First-principles data

protonolysis reaction Hf(OH)₂Cl₂(g) + H₂O(g) → Hf(OH)₃Cl(g) + HCl(g) / transition-state theory with Eckart tunneling on ωB97M-V//ωB97X-D3(BJ) (remark: this method missed its lab check on rates) / log10 of the ratio of reaction rate to collision rate at 100 °C in the high-pressure limit -7.1 / log10 of the ratio of reaction rate to collision rate at 200 °C in the high-pressure limit -6.4 / log10 of the ratio of reaction rate to collision rate at 300 °C in the high-pressure limit -6.0 / log10 of the ratio of reaction rate to collision rate at 400 °C in the high-pressure limit -5.7
gas-phase ligand-exchange reaction MoI₄ + Zn(C₂H₅)₂ → Mo(C₂H₅)I₃ + Zn(C₂H₅)I / transition-state theory with Eckart tunneling on ωB97M-V//ωB97X-D3(BJ) (remark: not checked against measurements; overstated, as the saddle lies below the reactants) / log10 of the ratio of reaction rate to collision rate at 100 °C in the high-pressure limit -4.7 / log10 of the ratio of reaction rate to collision rate at 200 °C in the high-pressure limit -5.1 / log10 of the ratio of reaction rate to collision rate at 300 °C in the high-pressure limit -5.3 / log10 of the ratio of reaction rate to collision rate at 400 °C in the high-pressure limit -5.4